Calculated properties

ZrRhAlO5 [Pc, no. 7] by r²SCAN → net moment 0.0 μB/atom
Ti2Co3YN4 [C2/m, no. 12] by r²SCAN (remark: the magnetic order is undecided) → net moment 0.5 μB/atom
HfInScS5 [I4_1md, no. 109] by r2SCAN+rVV10 → net moment 0.0 μB/atom
WTa2Si [P4_2/nbc, no. 133] by r²SCAN → net moment 0.0 μB/atom
Bi2FeW [C2/m, no. 12] by r2SCAN+rVV10 (remark: the magnetic order is undecided) → net moment 0.7 μB/atom
ZrCu2GeO6 [C2/m, no. 12] by r2SCAN+U → net moment 0.0 μB/atom
MgGeO2(OH)2 [Pm] by HSE06+D3 → net moment 0.0 μB/atom
Sc2Ge [Pmma, no. 51] by r²SCAN (remark: the magnetic order is undecided) → net moment 0.0 μB/atom